| crystal | symmetry | theory | formation energy per atom [eV per atom] |
|---|---|---|---|
| Hf4Mo4Re3Cu | P3m1 | r2SCAN | -0.22 |
| Ta3V2BeSi3 | Pnma | r2SCAN | -0.51 |
| CuScTi10O22 | C2/m | r2SCAN+U | -3.20 |
| Sr2ZnTaO5F | Pc | r2SCAN | -3.07 |